Simulation summary

* Sr₃Pt₈Sn (space group R3m): DFT-r2SCAN absorption cross section per particle volume (C_abs/V) for a small sphere immersed in water, 400 to 700 nm 15 μm²/μm³, absorption cross section per particle volume (C_abs/V) for a small sphere immersed in water, 700 to 1350 nm 5.6 μm²/μm³
* HfTaMo (space group I4mm): DFT-r2SCAN absorption cross section per particle volume (C_abs/V) for a small sphere immersed in water, 400 to 700 nm 11 μm²/μm³, absorption cross section per particle volume (C_abs/V) for a small sphere immersed in water, 700 to 1350 nm 6.4 μm²/μm³